A neutral Al vacancy in Hf6RuAl2 [P-62m] (27-atom cell) was studied in AM05, where its density of states within about 0.4 eV of the Fermi level equals 1.033 states/eV per atom.

Cd substituting for V in Ca3VN3 [Cmcm] (1 in 4) was studied in LDA (remark: doubtful: it includes the strain energy of another functional's geometry), where its substitution energy equals 4.14 eV.

Sc5SiS4 [I4/m] was studied in r2SCAN, where its elastic constant C33 equals 231.6 GPa, its elastic constant C44 equals 48.70 GPa, its Poisson's ratio (Hill average) equals 0.233, its longitudinal speed of sound in a polycrystal equals 7.261 km/s, its transverse speed of sound in a polycrystal equals 4.285 km/s and its elastic Debye temperature equals 536.4 K.

A silver dopant on a tin site in D019 Ti3Sn (with 8.33% silver) was studied in r2SCAN, where its lattice constant a equals 5.875 Å, its lattice constant c equals 4.754 Å, its mean distance from the doped site to its 12 nearest neighbours equals 2.922 Å and its change in volume per atom equals -0.385 %.

The (010) facet of Ga3Al2P2Sb3 [No. 8] (d_slab = 6.2 Å) was studied in r2SCAN, where its mean distance to the nearest neighbour equals 2.437 Å, its distance between the film's outermost nuclei equals 4.871 Å and its shortest distance between two atoms equals 2.319 Å.

Within PBEsol, Sr2FeNiO6 [Fm-3m] is found to have a density of states within about 0.4 eV of the Fermi level of 0.567 states/eV per atom and a largest spin moment on one atom of 2.468 μB.

Within PBEsol, the (100) facet of MgLaNO [No. 29] (d_slab = 8.5 Å) is found to have an ionization energy of 3.57 eV.

La2HfRuAs2O2 [No. 115] was studied in vdW-DF, where its density of states within about 0.4 eV of the Fermi level equals 0.275 states/eV per atom.

Neutral xenon in an interstitial position in Cu2HfSSe2 [No. 2] (simulation box of 24 atoms) was studied in r²SCAN50 (remark: doubtful), where its calculated widest gap near the Fermi level equals 2.734 eV.

Within PBEsol, a neutral Sb vacancy (site 1 of 2) in a sheet of Sb3Se4 (28-atom cell) is found to have a density of states within about 0.4 eV of the Fermi level of 0.184 states/eV per atom.

Within r²SCAN+rVV10, the (001) facet of MgScZn3 intermetallic [No. 63] (d_slab = 6.5 Å) is found to have a surface energy of 1.54 J/m2.

The (10-10) facet of FeB2 (iron boride) [No. 194] (d_slab = 7.2 Å) was studied in PBEsol, where its net magnetic moment equals 0.08 μB/atom.